Calculated properties

At the r²SCAN+rVV10 level, rhombohedral chromium diselenide (space group R3m, no. 160) (absolute temperature 300 K) shows a wavenumber below which modes carry 50% of the heat in a polycrystal with 100 nm grains of 81 cm⁻¹ and a wavenumber below which modes carry 90% of the heat in a polycrystal with 100 nm grains of 125 cm⁻¹.
At the DFT (r2SCAN) level, cubic Ac2Ce2O7 (space group Fd-3m, no. 227) (absolute temperature 300 K) shows a wavenumber below which modes carry 50% of the heat in a polycrystal with 100 nm grains of 48 cm⁻¹ and a wavenumber below which modes carry 90% of the heat in a polycrystal with 100 nm grains of 187 cm⁻¹.
According to DFT (r2SCAN), monoclinic NaO6OsPr2 (space group P2_1/c, no. 14) (absolute temperature 600 K) has a wavenumber below which modes carry 50% of the heat in a polycrystal with 100 nm grains of 57 cm⁻¹ and a wavenumber below which modes carry 90% of the heat in a polycrystal with 100 nm grains of 154 cm⁻¹.
At the DFT (r2SCAN) level, monoclinic Ba2F4MoO3 (space group Cc, no. 9) (absolute temperature 300 K) shows a wavenumber below which modes carry 50% of the heat in a polycrystal with 100 nm grains of 46 cm⁻¹ and a wavenumber below which modes carry 90% of the heat in a polycrystal with 100 nm grains of 685 cm⁻¹.
At the DFT (r2SCAN) level, orthorhombic AsCdGeP (space group I2_12_12_1, no. 24) (absolute temperature 600 K) shows a wavenumber below which modes carry 50% of the heat in a polycrystal with 100 nm grains of 45 cm⁻¹ and a wavenumber below which modes carry 90% of the heat in a polycrystal with 100 nm grains of 122 cm⁻¹.
According to DFT (r2SCAN), trigonal CrLiS2 (space group P-3m1, no. 164) (absolute temperature 600 K) has a wavenumber below which modes carry 50% of the heat in a polycrystal with 100 nm grains of 135 cm⁻¹ and a wavenumber below which modes carry 90% of the heat in a polycrystal with 100 nm grains of 220 cm⁻¹.
According to DFT (r2SCAN), orthorhombic BiGd3O7 (space group Cmcm, no. 63) (absolute temperature 300 K) has a wavenumber below which modes carry 50% of the heat in a polycrystal with 100 nm grains of 61 cm⁻¹ and a wavenumber below which modes carry 90% of the heat in a polycrystal with 100 nm grains of 363 cm⁻¹.
At the DFT (r2SCAN) level, Gd2VO4(AsO4) (space group I-4m2) (at 600 K) shows a wavenumber below which modes carry 50% of the heat in a polycrystal with 100 nm grains of 70 cm⁻¹ and a wavenumber below which modes carry 90% of the heat in a polycrystal with 100 nm grains of 171 cm⁻¹.
At the DFT (r2SCAN) level, trigonal AlIO6Pb (space group P312, no. 149) (absolute temperature 600 K) shows a wavenumber below which modes carry 50% of the heat in a polycrystal with 100 nm grains of 106 cm⁻¹ and a wavenumber below which modes carry 90% of the heat in a polycrystal with 100 nm grains of 401 cm⁻¹.
According to DFT (r2SCAN), tetragonal CdMg30O32Zn (space group P4/mmm, no. 123) (absolute temperature 600 K) has a wavenumber below which modes carry 50% of the heat in a polycrystal with 100 nm grains of 124 cm⁻¹ and a wavenumber below which modes carry 90% of the heat in a polycrystal with 100 nm grains of 375 cm⁻¹.
According to r²SCAN+rVV10, orthorhombic In5P3S3 (space group Pmm2, no. 25) (absolute temperature 300 K) has a wavenumber below which modes carry 50% of the heat in a polycrystal with 100 nm grains of 55 cm⁻¹ and a wavenumber below which modes carry 90% of the heat in a polycrystal with 100 nm grains of 126 cm⁻¹.
According to DFT (r2SCAN), tetragonal sodium tetrachloropalladate (space group P4/ncc, no. 130) (absolute temperature 300 K) has a wavenumber below which modes carry 50% of the heat in a polycrystal with 100 nm grains of 33 cm⁻¹ and a wavenumber below which modes carry 90% of the heat in a polycrystal with 100 nm grains of 103 cm⁻¹.